| Crystal | Space group | System | Theory | E_surf [J/m2] |
|---|---|---|---|---|
| SrAl2As2 | P63/mmc | (11-20) surface, 4.0 Å film | GGA-PBEsol | 0.67 |
| V3W3Ge2 | R32 | (10-10) surface, 5.9 Å film | GGA-PBEsol | 2.90 |
| PbClBr(1 1 0) | Pnma | 3.9 Å slab | PET-OMAD-S (machine-learned potential) | 0.15 |
| TiNi3Al4(1 0 0) | I4/mmm | 9.7 Å slab | r²SCAN | 1.86 |